compound & symmetry & case & functional & remark & result \\
\hline
silicon & - & (Fᵢ–Au_Si) defect complex, μ_tot(q = 0) = 2 μB, μ_tot(q = -1) = 1 μB & HISS & it has rearranged away from the named sites; the spin is unsure; such values missed their lab check & photon energy of vertical emission on electron capture at charge 0, if radiative 0.14 eV; E_opt (vertical), electron photoionization to the conduction band from charge -1 0.61 eV; vertical luminescence energy for valence-band hole capture, initial defect charge -1 0.82 eV; optical ionization energy (vertical) for hole detrapping from charge 0 1.28 eV \\
zinc-blende SiGe & - & Siᵢ center, chemically ordered alloy, total spin moment of 0 μ_B in the +2 charge state and 1 μ_B in the +1 charge state & HISS & it has rearranged away from the named sites; one charge is never the lowest (negative U); such values missed their lab check & photon energy of vertical emission on electron capture at charge +2, if radiative 0.33 eV; optical ionization energy (vertical) for hole detrapping from charge +2 1.02 eV \\
α-quartz silica & - & Mg_Si center, μ_tot(q = 0) = 0 μB, μ_tot(q = -1) = 1 μB & r2SCAN meta-GGA & it has rearranged away from the named sites; the spin is unsure; a lower electronic state was found; such energies were too low in their lab check & photon energy of vertical emission on electron capture at charge 0, if radiative 0.23 eV; E_opt (vertical), electron photoionization to the conduction band from charge -1 6.43 eV; vertical luminescence energy for valence-band hole capture, initial defect charge -1 0.18 eV; optical ionization energy (vertical) for hole detrapping from charge 0 6.38 eV \\
4H-silicon carbide & - & V_Si center, Si_h site, net magnetic moment 2 μB at q = 0 and 3 μB at q = -1, not the lowest-energy form but a metastable one at q = 0 & DD-r²SCAN & may be a broken-symmetry spin state; such values missed their lab check & photon energy of vertical emission on electron capture at charge 0, if radiative 1.82 eV; E_opt (vertical), electron photoionization to the conduction band from charge -1 2.30 eV; vertical luminescence energy for valence-band hole capture, initial defect charge -1 1.20 eV; optical ionization energy (vertical) for hole detrapping from charge 0 1.68 eV \\
m-zirconia & - & Ge_Zr center, μ_tot(q = -1) = 1 μB, μ_tot(q = -2) = 0 μB & HSE06 hybrid DFT & one charge is never the lowest (negative U); such energies were too low in their lab check & photon energy of vertical emission on electron capture at charge -1, if radiative 0.68 eV; E_opt (vertical), electron photoionization to the conduction band from charge -2 2.95 eV \\
monoclinic hafnium oxide & P2₁/c, No. 14 & Bᵢ center, net magnetization 1 μB (q = -2), 0 μB (q = -3), metastable geometry for q = -3 & HSE06 hybrid DFT & one charge is never the lowest (negative U); the host also self-traps holes; such energies were too low in their lab check & vertical luminescence energy for valence-band hole capture, initial defect charge -3 3.78 eV \\
indium phosphide & - & Hᵢ center, net magnetization 1 μB (q = 0), 0 μB (q = -1), metastable geometry for q = 0 & HISS & one charge is never the lowest (negative U); such values missed their lab check & photon energy of vertical emission on electron capture at charge 0, if radiative 0.46 eV; E_opt (vertical), electron photoionization to the conduction band from charge -1 1.53 eV; vertical luminescence energy for valence-band hole capture, initial defect charge -1 0.20 eV; optical ionization energy (vertical) for hole detrapping from charge 0 1.27 eV \\
aluminum nitride & - & Cd_Al center, μ_tot(q = 0) = 1 μB, μ_tot(q = -1) = 0 μB & HISS & such values missed their lab check & photon energy of vertical emission on electron capture at charge 0, if radiative 4.50 eV; E_opt (vertical), electron photoionization to the conduction band from charge -1 5.94 eV; vertical luminescence energy for valence-band hole capture, initial defect charge -1 0.68 eV; optical ionization energy (vertical) for hole detrapping from charge 0 2.12 eV \\
β-silicon nitride & P6₃/m, No. 176 & Ir_Si center, μ_tot(q = -3) = 0 μB, μ_tot(q = -4) = 1 μB & HSE06 hybrid DFT & an unsure charge correction; such energies were too low in their lab check & photon energy of vertical emission on electron capture at charge -3, if radiative 0.17 eV; E_opt (vertical), electron photoionization to the conduction band from charge -4 2.45 eV; vertical luminescence energy for valence-band hole capture, initial defect charge -4 3.32 eV; optical ionization energy (vertical) for hole detrapping from charge -3 5.60 eV \\
β-gallium oxide & - & Ni_Ga center, 6-fold O-coordinated Ga site, mean distance 2.00 Å, total magnetic moment 1 μB for q = 0 and 2 μB for q = -1 & HISS & a lower electronic state was found; such values missed their lab check & photon energy of vertical emission on electron capture at charge 0, if radiative 1.99 eV; E_opt (vertical), electron photoionization to the conduction band from charge -1 4.59 eV \\
germanium & - & Co_Ge center, μ_tot(q = 0) = 1 μB, μ_tot(q = -1) = 2 μB & DD-r²SCAN & may be a broken-symmetry spin state; depends on the cell's size; such values missed their lab check & photon energy of vertical emission on electron capture at charge 0, if radiative 0.49 eV; E_opt (vertical), electron photoionization to the conduction band from charge -1 0.55 eV; vertical luminescence energy for valence-band hole capture, initial defect charge -1 0.16 eV; optical ionization energy (vertical) for hole detrapping from charge 0 0.22 eV \\
HZO & Pc, No. 7 & W_Hf center, μ_tot(q = +2) = 0 μB, μ_tot(q = +1) = 1 μB & HISS & the host also self-traps holes; such values missed their lab check & vertical luminescence energy for valence-band hole capture, initial defect charge +1 2.36 eV; optical ionization energy (vertical) for hole detrapping from charge +2 4.47 eV \\